Computed values

Within r2SCAN, Ag18AuHg3In6 (C2/m) is found to have an energy of formation of -0.04 eV/atom.

Al2GeO5 (C2/c) was studied in r2SCAN, where its energy of formation equals -2.74 eV/atom.

BaSrSn2Se4 (P2) was studied in r2SCAN+rVV10, where its volume equals 31.5 Å³/atom.

Within r2SCAN+rVV10, Sn3Se2S (Pnma) is found to have a computed band gap of 0.75 eV.

Ba2Pd5Ge4 (Cmce) was studied in r2SCAN, where its surface energy of the lowest termination of the easiest face equals 0.70 J/m² and its share of Pd in the easiest face as seen from above equals 30 %.

Ag4Nb5MoO15F5 (P1) was studied in r2SCAN+rVV10, where its computed band gap equals 1.46 eV.

Ti6Sn2N (Fm-3m) was studied in r2SCAN, where its density equals 6.18 g/cm³, its energy above competing phases equals 55 meV/atom, its cohesive energy equals 5.09 eV/atom and its states at Fermi level equals 0.47 per eV per atom.

Within HSE06, B2SeS (R3m) is found to have a computed least direct gap of 4.31 eV and a density of 3.22 g/cm³.

a (001)-oriented LiRuAl2 surface (P4/mmm) was studied in r2SCAN, where its surface energy equals 0.97 J/m2.

Within r2SCAN+rVV10, a neutral vacancy on the bismuth sublattice in NaBiS2 (Fd-3m) is found to have a change of the net moment by a vacancy of 1 μB.

Mg31HgO32 (Pm-3m) (spin polarisation off) was studied in r2SCAN, where its volume equals 9.4 Å³/atom.

Within r2SCAN, Ba4Tb8Rh14Ir9 (P2/m) is found to have a shear modulus of 45 GPa and a Young's modulus of 122 GPa.